Computed values

Formula  Symmetry  Case  Functional  Remark  Result
hexagonal LaPdSi  #187  uniaxially strained by +2.4% along [1-100], zero transverse strain  DFT (PBEsol)  -  mean density of states in a window of roughly ±0.2 eV centred on EF 0.830 states/eV per atom; mean carrier speed at the Fermi energy 3.501 10⁵ m/s; energy difference ΔE with respect to the unstrained lattice 5.886 meV per atom; tension-positive uniaxial stress 3.436 GPa
cubic Ba2IrO6Zn  #225  -  r2SCAN meta-GGA  not the ground state; without LO-TO splitting  highest Γ-point phonon frequency 733 cm^-1
trigonal platinum dioxide  #164  fixed NiO2 cell  DFT-LDA  doubtful: it relaxed to a cell whose proportions differ from the given one's by over 8%  calculated lowest direct bandgap 1.390 eV
monoclinic ordered AgGaS0.5Se1.5  #5  -  HSE06 hybrid DFT  -  wavenumber of the lowest-lying optical phonon at the Brillouin zone centre (negative if imaginary) 31.28 cm^-1
cubic rubidium hexafluorotantalate  #225  -  TM  -  enthalpy of formation -3.23 eV per atom
LiPd2Ni9  P-3m1  on the lattice of LiPd2Cu9  LDA (VWN)  -  net magnetization 0.49 Bohr magnetons per atom
cubic NPdV3  #221  -  PET-OMAD-S (machine-learned potential)  -  mean atomic volume 11.7 Å^3/atom
tetragonal Al3CuRh2  #123  -  DFT (PBEsol)  without LO-TO splitting  highest Γ-point phonon frequency 377 cm^-1
monoclinic AuBrClINa4  #10  +1.6% uniaxial deformation along [001]  DFT-LDA  -  energy difference ΔE with respect to the unstrained lattice 0.507 meV per atom; tension-positive uniaxial stress 0.416 GPa
monoclinic Ag2Pb2S3  #12  -  r2SCAN meta-GGA  -  mean atomic volume 24.9 Å^3/atom
CaAl2Si2-type As2BaCd2  -  pressurized to 2 GPa  mBEEF  -  mean atomic volume 26.8 Å^3/atom
Ga2TeSSe  Cc  -  r2SCAN meta-GGA  -  mean atomic volume 29.0 Å^3/atom